With PET-OMAD-S (machine-learned potential), we obtain for a neutral Mo-on-Te antisite (site 1 of 3) in WMoSeTe3 [P3m1] (supercell size: 24 atoms, reference: pure elements) (remark: doubtful: it includes the strain energy of another functional's geometry) an E_form of 3.96 eV.

Calculations on the (11-20) surface of InGa2AlSb4 [R3m] (4.4 Å film) with PBEsol yield a surface energy of 0.44 J/m².

With vdW-DF-cx, we obtain for LaY3O4I4 [I4mm] a CBM effective mass of 1.42 m₀.

Calculations on a neutral S-on-Te antisite (next to 3 Sb) in a sheet of SnSb2S2Te2 (under -0.5% of biaxial strain in its plane, 28-atom cell, from the pure elements) with optB86b-vdW (remark: doubtful: it includes the strain energy of another functional's geometry) yield an E_form of -0.41 eV.